Simulation summary

intermetallic V2MoMn (Fm-3m) was studied in DFT (r2SCAN), where its lowest zone-centre optic mode frequency (negative when imaginary) equals 253.0 cm-1.
the titanium cobalt selenide Ti6CoSe2 (P-62m) was studied in SevenNet-l3i5 (machine-learned potential), where its lowest zone-centre optic mode frequency (negative when imaginary) equals 78.35 cm-1.